m-HfO2, complex of Ta on the Hf site and Sr on the Hf site, charge -2, spin 1/2, about C1 symmetry, nucleus: O with 1 Ta at 2.04 Å and 2 Hf at 2.06 to 2.12 Å, 2.04 Å from the atom with the most spin by r²SCAN on HSE06 geometries (remark: in a test radical the isotropic part was over 25% off the all-electron value) => isotropic ¹⁷O hyperfine coupling a -0.52 MHz, axial ¹⁷O hyperfine coupling b (A∥ = a + 2b) -3.14 MHz
α-Al2O3 [R-3c, No. 167], Ir on the Al site, charge -1, spin 1/2, about C1 symmetry, nucleus: O with 3 Al at 1.83 to 2.00 Å and 1 Ir at 2.08 Å, 2.08 Å from the atom with the most spin by PBEsol on HSE06 geometries => isotropic ¹⁷O hyperfine coupling a -7.69 MHz, axial ¹⁷O hyperfine coupling b (A∥ = a + 2b) -2.08 MHz, quadrupole coupling eQVzz/h of ¹⁷O 2.87 MHz, net spin on the atom (in its Voronoi cell) 0.010 electrons
baddeleyite (ZrO2), Ru on the Zr site, charge +1, spin 3/2, about C1 symmetry, nucleus: O with 1 Ru at 1.87 Å and 2 Zr at 2.15 to 2.23 Å, 1.87 Å from the atom with the most spin by DD-PBE0 on HSE06 geometries => isotropic ¹⁷O hyperfine coupling a -5.61 MHz, axial ¹⁷O hyperfine coupling b (A∥ = a + 2b) 6.57 MHz, quadrupole coupling eQVzz/h of ¹⁷O -4.53 MHz, net spin on the atom (in its Voronoi cell) 0.211 electrons